First-principles data

| compound | system | method | remark | result |
|---|---|---|---|---|
| clean α-Al2O3(0001) | surface Al atom (bonded to 3 O, and to F of the adsorbate; 0.3 Å above the adsorbate-free surface's top heavy atom) beside intact adsorbed WF6, adsorbed at a surface density of 0.73 × 10¹⁴ per cm² | HSE06 ΔSCF on r2SCAN+rVV10 geometries | its lab check passed, but had no case like this; partly dissociated, with a bond stretched by over 18%; its calibration, in a metal, may not carry over; at best metastable, as a reacted form is lower; a bond of the surface opens | Al 2p3/2 core ionization energy (relative to the vacuum level of the surface with no adsorbate, calibrated using one experimental peak) 78.79 eV |
| pristine NiAl (110) facet | surface Al atom (bonded to 6 Ni and 4 Al, and to Cl of the adsorbate; level with the adsorbate-free surface's top heavy atom) beside reacted Si2Cl6 (split into Cl5Si2 (on Ni) and Cl (on Al and Ni)), adsorbed at a surface density of 1.08 × 10¹⁴ per cm² | RPBE ΔSCF on r2SCAN+rVV10 geometries | its lab check passed, but had no case like this; its calibration, in a metal, may not carry over; other products may be lower | Al 2p3/2 core-electron binding energy (CEBE) from EF on a scale anchored to one measured line 72.98 eV |
| pristine RuAl (110) facet | surface Al atom (bonded to 6 Ru and 2 Al, and to 2 F of the adsorbate; 0.2 Å above the adsorbate-free surface's top heavy atom) beside reacted SF6 (split into F3S (on Ru), 2 × F (on Al and Ru) and F (on Al)), adsorbed at a surface density of 1.00 × 10¹⁴ per cm² | PBEsol ΔSCF on r2SCAN+rVV10 geometries | its lab check passed, but had no case like this; its calibration, in a metal, may not carry over; other products may be lower | Al 2p3/2 core-electron binding energy (CEBE) from EF on a scale anchored to one measured line 72.98 eV |